First-principles data

Task: estimate the DFT-r2SCAN result for an O atom (bonded to 3 In; 2.80 Å from the defect) at an O vacancy holding one H (charge -1; as H on metal; the missing O was bonded to 2 In and 2 Zn; nearest metals Zn at 1.8 Å, In at 2.0 Å, Zn at 2.3 Å, In at 2.7 Å and In at 3.7 Å) in amorphous indium gallium zinc oxide with an atomic ratio of In:Ga:Zn = 5:1:6 (remark: such values missed their lab check; a learned potential made the glass; it may ionize in a larger cell; metals trap two of the electrons, and in HSE06 such forms are almost never as stable as charge +1).
Answer: ¹⁷O C_Q 4.43 MHz and asymmetry parameter η of the electric field gradient tensor 0.31

Task: estimate the r²SCAN with semicore states result for an O atom (bonded to 2 In and 2 Ga at 1.94 to 2.31 Å) in amorphous InGaZnO4 generated with a cooling rate of 3 K/ps (sample 1, generated by quenching, no defect introduced) (remark: such values missed their lab check; a learned potential made the glass).
Answer: ¹⁷O C_Q 4.21 MHz